SOGGA predicts that neutral Co on the Pt site (Co_Pt) (5-fold site) in Ca₂CoPt₃Si₄ (calcium cobalt platinum silicide) (P-4m2, no. 115) (30-atom cell) (remark: doubtful) has a net spin moment of the cell of 1.697 μB. vdW-DF-C09 predicts that a Zn substitutional on Al (Zn_Al) (site 1 of 3) in Ga₂Al₃N₅ (gallium aluminum nitride) (R3m, no. 160) (1 in 21) (remark: doubtful: the moment doesn't fit the electron count, so bands are partly filled on this k-mesh) has a net spin moment of the cell of 0.542 μB and a largest spin moment on one atom of 0.094 μB. hybrid DFT (HSE06) predicts that Cr substituting for Fe in hexagonal FeGe (P6/mmm) (1 in 18) (remark: doubtful) has a net spin moment of the cell of 42.8 μB. DFT (PBEsol) predicts that a neutral B vacancy (V_B) (3-fold site) in K₃B₆O₁₀Cl (KBOC) (R3m, no. 160) (60-atom cell) has a net spin moment of the cell of 1 μB and a largest spin moment on one atom of 0.532 μB. DFT (r2SCAN) gives a Bi substitutional on Mg (Bi_Mg) in magnesium aluminium oxide spinel (Fd-3m, no. 227) (1 in 8) a net spin moment of the cell of 1 μB and a largest spin moment on one atom of 0.138 μB. DFT (r2SCAN) predicts that neutral Mn on the Ni site (Mn_Ni) in MnNiF₆ (manganese nickel fluoride) (R-3, no. 148) (32-atom cell) has a net spin moment of the cell of 23 μB and a largest spin moment on one atom of 3.932 μB. DFT (PBEsol) gives a N substitutional on O (N_O) in AlNbO₄ (aluminum orthoniobate) (F-43m, no. 216) (1 in 16) a net spin moment of the cell of 1 μB. DFT (r2SCAN) predicts that a neutral Al vacancy (site 3 of 3) in Ga3Al3P4As2 (Pm) (24-atom cell) (remark: doubtful: the moment doesn't fit the electron count, so bands are partly filled on this k-mesh) has a net spin moment of the cell of 0.778 μB and a largest spin moment on one atom of 0.387 μB. rVV10 gives a neutral H vacancy in TaTe2H (R3m) (28-atom cell) (remark: doubtful: the moment doesn't fit the electron count, so bands are partly filled on this k-mesh) a net spin moment of the cell of 0.852 μB and a largest spin moment on one atom of 0.094 μB. r2SCAN+D3(BJ) gives C substituting for N (next to 1 Ge and 3 Sc) in Sc6ZnGeN8 (P-42m) (1 in 16) a net spin moment of the cell of 1 μB and a largest spin moment on one atom of 0.496 μB. DFT (r2SCAN) gives neutral Na on the In site (Na_In) in NaInGe₂O₆ pyroxene (40-atom cell) a net spin moment of the cell of 2 μB and a largest spin moment on one atom of 0.681 μB. DFT (r2SCAN) predicts that a neutral O vacancy (V_O) (3-fold site) in In₆ReO₁₂ (indium rhenium oxide) (R-3, no. 148) (38-atom cell) has a net spin moment of the cell of 3.97 μB. hybrid DFT (HSE06) predicts that a Zn substitutional on Tl (Zn_Tl) in Tl₂ReCl₆ (thallium rhenium chloride) (Fm-3m, no. 225) (1 in 8) (remark: not the ground state) has a net spin moment of the cell of 11 μB and a largest spin moment on one atom of 2.578 μB. DFT (r2SCAN) gives a Dy substitutional on Lu (Dy_Lu) in scheelite lutetium vanadate (12.5% Dy) a net spin moment of the cell of 5 μB and a largest spin moment on one atom of 4.856 μB. DFT (r2SCAN) predicts that a Cd substitutional on Ag (Cd_Ag) in Rb₅AgO₂Te (P4/mmm, no. 123) (1 in 4) has a net spin moment of the cell of 0.927 μB and a largest spin moment on one atom of 0.063 μB. DFT (LDA) predicts that a neutral N vacancy in LiMgN (F-43m) (48-atom cell) (remark: doubtful) has a net spin moment of the cell of 0.267 μB and a largest spin moment on one atom of 0.003 μB. r2SCAN+rVV10 gives a Zn substitutional on Sn (Zn_Sn) in Sr₂SnO₄ (distrontium stannate) (P4₂/ncm, no. 138) (1 in 4) (remark: doubtful: the moment doesn't fit the electron count, so bands are partly filled on this k-mesh) a net spin moment of the cell of 1.778 μB and a largest spin moment on one atom of 0.397 μB. DFT (r2SCAN) gives a neutral Mo vacancy (V_Mo) in La₂GeMoO₈ (I-4, no. 82) (48-atom cell) a net spin moment of the cell of 6 μB and a largest spin moment on one atom of 1.024 μB. r2SCAN+D4 gives a P substitutional on O (P_O) (site 1 of 3) in NaH₃N₂C₂O₃ (P2₁/m, no. 11) (1 in 12) a net spin moment of the cell of 1 μB and a largest spin moment on one atom of 0.249 μB. DFT (PBEsol) predicts that Se substituting for O in Ba2LaRuO6 (R-3) (1 in 18) (remark: not the ground state) has a net spin moment of the cell of 8.958 μB and a largest spin moment on one atom of 1.644 μB. DFT (r2SCAN) predicts that P substituting for O (site 1 of 5) in CoC14N2H18O5 (Pm) (1 in 5) has a net spin moment of the cell of 2 μB and a largest spin moment on one atom of 2.085 μB. r2SCAN+rVV10 predicts that a Rh substitutional on Pt (Rh_Pt) in Fr₂PtH₂ (francium platinum hydride) (I4/mmm, no. 139) (1 in 5) has a net spin moment of the cell of 1 μB and a largest spin moment on one atom of 0.319 μB. DFT (LDA) predicts that a N substitutional on O (N_O) (site 2 of 4) in KIO₃ (potassium iodate) (R3, no. 146) (1 in 24) has a net spin moment of the cell of 1 μB and a largest spin moment on one atom of 0.866 μB. LAK predicts that a neutral Sn vacancy in SnGeSi6 (Pmm2) (32-atom cell) (remark: doubtful) has a net spin moment of the cell of 0.074 μB. DFT (PBEsol) gives a Si substitutional on In (Si_In) (site 2 of 2) in KInBr₃ (potassium indium bromide) (P-3, no. 147) (1 in 8) (remark: doubtful: the moment doesn't fit the electron count, so bands are partly filled on this k-mesh) a net spin moment of the cell of 0.820 μB and a largest spin moment on one atom of 0.169 μB. PBEsol+SOC predicts that a neutral native Ni interstitial (Niᵢ) in NiCdF₆ (nickel cadmium fluoride) (R-3, no. 148) (32-atom cell) has a net spin moment of the cell of 4.005 μB, a largest spin moment on one atom of 1.575 μB and a largest orbital moment on one atom, in size of 0.142 μB. DFT (r2SCAN) predicts that Sn substituting for Bi in Bi2Se3 (R-3c) (1 in 12) (remark: doubtful: the moment doesn't fit the electron count, so bands are partly filled on this k-mesh) has a net spin moment of the cell of 0.558 μB and a largest spin moment on one atom of 0.100 μB. HSE06+D3(BJ) predicts that Te substituting for Bi (5-fold site) in BiAt (C2/m) (1 in 12) has a net spin moment of the cell of 1 μB and a largest spin moment on one atom of 0.457 μB. r2SCAN+rVV10 gives neutral Fe on the Co site (Fe_Co) (site 1 of 2) in FeCo₆Ge (iron cobalt germanide) (P-6m2, no. 187) (24-atom cell) a net spin moment of the cell of 39.22 μB and a largest spin moment on one atom of 2.945 μB. vdW-DF-cx predicts that a vanadium substitutional on Zn in ZnCd₃Se₄ (zinc cadmium selenide) (P-43m, no. 215) (1 in 4) has a net spin moment of the cell of 2.926 μB and a largest spin moment on one atom of 2.537 μB. r2SCAN+D3(BJ) gives a neutral At vacancy (V_At) (next to 3 K and 3 Rb) in Rb₂KAt₃ (P-3m1, no. 164) (24-atom cell) (remark: doubtful: the moment doesn't fit the electron count, so bands are partly filled on this k-mesh) a net spin moment of the cell of 0.889 μB and a largest spin moment on one atom of 0.024 μB. HISS predicts that a neutral V vacancy in a sheet of TiV2Se6 (27-atom cell) has a net spin moment of the cell of 3.411 μB and a largest spin moment on one atom of 1.725 μB.